Simulation summary

- (AsBr₃)₂(As₄O₄Se₂) (No. 5): r2SCAN+D4 net magnetization 0.00 μB per atom
- K₅V₄Mo₇O₃₁ (No. 38): r2SCAN meta-GGA (remark: the magnetic order is undecided) net magnetization 0.00 μB per atom
- NaTa₂O₄Cl₃ (No. 139): r2SCAN+rVV10 net magnetization 0.00 μB per atom
- ZnBe₂N₂ (No. 12): r2SCANh net magnetization 0.00 μB per atom
- CsAuO (No. 139): r2SCAN+rVV10 net magnetization 0.00 μB per atom
- Os₄Al₁₃ (No. 12): r2SCAN meta-GGA net magnetization 0.00 μB per atom
- Sr₇Co₂O₁₀ (No. 44): r2SCAN+U net magnetization 0.00 μB per atom
- EuCuSF (No. 129): r2SCAN meta-GGA (remark: the magnetic order is undecided) net magnetization 1.75 μB per atom
- KBiF₆ (No. 149): PBE0 net magnetization 0.00 μB per atom
- Cs₃AuSn₂ (No. 121): r2SCAN meta-GGA net magnetization 0.00 μB per atom
- Tb2FeSi2 (C2/m): r2SCAN meta-GGA (remark: 4f moments left out) net magnetization 0.00 μB per atom
- In2Po2Se (Cc): r2SCAN+rVV10 net magnetization 0.00 μB per atom
- BaIn₂Se₄ (No. 66): r2SCAN meta-GGA net magnetization 0.00 μB per atom
- TiVC₂ (No. 166): DFT (PBE) net magnetization 0.00 μB per atom
- Cs₃As (No. 185): r2SCAN+rVV10 net magnetization 0.00 μB per atom
- Ag₂MgTe₂ (No. 164): r2SCAN meta-GGA net magnetization 0.00 μB per atom
- La₂IrSi₂ (No. 43): DFT (PBE) net magnetization 0.00 μB per atom
- ZnFe₂O₄ (No. 122): r2SCAN+U net magnetization 0.00 μB per atom
- BeSiN₂ (No. 115): HSE06 hybrid DFT net magnetization 0.00 μB per atom
- LiLaAl₂ (No. 63): r2SCAN meta-GGA net magnetization 0.00 μB per atom
- TiPt₂ (No. 181): DFT (PBE) net magnetization 0.00 μB per atom
- CsCuHgS₂ (No. 8): r2SCAN meta-GGA net magnetization 0.00 μB per atom
- SrAuSn₃ (No. 107): r2SCAN meta-GGA net magnetization 0.00 μB per atom
- AgTaS₃ (No. 63): r2SCAN meta-GGA net magnetization 0.00 μB per atom
- matlockite-type SrClF: HSE06+D3 net magnetization 0.00 μB per atom
- HgSe (No. 142): r2SCAN+rVV10 net magnetization 0.00 μB per atom
- SiCCl₂F₆ (No. 4): r2SCAN+rVV10 net magnetization 0.00 μB per atom
- K₄LiIO₆ (No. 12): r2SCAN meta-GGA net magnetization 0.00 μB per atom
- KTi₄As₅ (No. 187): r2SCAN meta-GGA net magnetization 0.00 μB per atom
- Ba₂Mg₄Cd₁₃ (No. 160): r2SCAN meta-GGA net magnetization 0.00 μB per atom
- CaMnInO₄ (No. 5): r2SCAN meta-GGA net magnetization 0.00 μB per atom
- LaPt₂O₄ (No. 88): DFT (PBEsol) net magnetization 0.00 μB per atom